Calculated properties

1. free-standing (101) slab of polar orthorhombic (Pca21) ZrO2 with 8 cation layers, polar axis c, with 3 × (O added as a peroxide) on each face per 37 Å² cell: r2SCAN+rVV10 (remark: not checked against measurements; rough) energy of an S = 1 state with respect to the S = 0 state 3.4 eV
2. free-standing (111) slab of polar orthorhombic (Pca21) Hf0.5Zr0.5O2 with 5 cation layers, polar axis c, Hf and Zr in alternate planes, with 2 × (O replaced by NH) on each face per 45 Å² cell: r2SCAN+rVV10 (remark: not checked against measurements; rough) energy of an S = 1 state with respect to the S = 0 state 4.2 eV